At the HSE06 level, NiPtTe10 in C2/m shows a mean atomic volume of 29.0 Å³/atom.